{"formula": "Mg4Cd4S4Te3Se", "sg": "I4/mmm", "xc": "HSE06 hybrid DFT", "remark": "doubtful: the cell and its end members may not have kept one structure", "E_mix (ref. MgCdSSe and MgCdSTe, both P4/mmm) [meV per atom]": 7.044}